Computed values

zero-bias junction of FE Hf0.5Zr0.5O2(001) (Pca2_1) with Ti-terminated TiN(111) on both sides, 8 cation planes thick, ordered alloy, rock-salt TiN strained to fit the film, abrupt single-domain model, polarization counted from cubic fluorite, polarized from bottom to top, with one added O atom in the bottom electrode, one per 79 Å², neutral cell | PBEsol on r²SCAN+rVV10 geometries (remark: not checked against measurements; an electrode reconstructed; the defect may be spread over several sites; the film became distorted at an interface) | formation energy of the added O (relative to O2 at 0 K, uncorrected): -4.55 eV